Computed values

| Crystal | Space group | Theory | Intensity reflection coefficient at 450 nm [%] | Intensity reflection coefficient at 550 nm [%] | Intensity reflection coefficient at 633 nm [%] | Intensity reflection coefficient at 650 nm [%] |
|---|---|---|---|---|---|---|
| ordered RhGe0.5Si0.5 | Pmn21 | r²SCAN | 50 | 49 | 46 | 45 |
| Sc2YAs3 | P-3m1 | r²SCAN | 39 | 40 | 41 | 41 |
| MoPd6Sn | P4/mmm | r²SCAN | 62 | 67 | 64 | 63 |
| TmRuGa3 | Pm-3m | r²SCAN | 50 | 54 | 57 | 57 |
| Ca5Ir2Zn5 | C2/m | r²SCAN | 48 | 51 | 54 | 54 |
| Rh5Sc2Sb | Pbam | r²SCAN | 55 | 58 | 56 | 56 |
| Pd2MgLaSi2 | P-3m1 | r²SCAN | 37 | 38 | 47 | 51 |
| Ir5Zn2GeB2 | P4/mbm | r²SCAN | 46 | 48 | 48 | 48 |
| IrNb2Te6 | C2/m | r2SCAN+rVV10 | 40 | 35 | 35 | 35 |
| Zn9Ag2Ba3 | Immm | r²SCAN | 54 | 55 | 56 | 57 |
| AuNb2TiN | P4/mmm | r²SCAN | 56 | 57 | 57 | 57 |
| Au3RhCa4 | R-3m | r²SCAN | 61 | 70 | 72 | 71 |
| SnCuHf | P63mc | r²SCAN | 48 | 45 | 50 | 51 |
| SnTiFe2 | P4/mmm | r²SCAN | 44 | 53 | 57 | 58 |
| Ga2Ba2Ge | C2/m | r²SCAN | 43 | 45 | 44 | 43 |
| Pd3Ca2Si5 | Ibam | r²SCAN | 43 | 50 | 55 | 56 |
| Sn4Zn3MgSr2 | P-4m2 | r²SCAN | 59 | 55 | 49 | 48 |
| Pt2V5Ta | P-4m2 | r²SCAN | 62 | 66 | 67 | 67 |
| Sn4In2PdSr2 | I4/mmm | r²SCAN | 64 | 66 | 65 | 64 |
| Cu3BSe4 | I-42m | r²SCAN | 9 | 5 | 42 | 48 |
| Ga2Au2CaBa | P-3m1 | r²SCAN | 62 | 67 | 57 | 57 |
| YRh2GeSi | I4mm | r²SCAN | 40 | 53 | 54 | 55 |
| InPd4Ba2Sb3 | P-4m2 | r²SCAN | 27 | 51 | 58 | 59 |
| TaBe2 | Fd-3m | r²SCAN | 47 | 45 | 60 | 62 |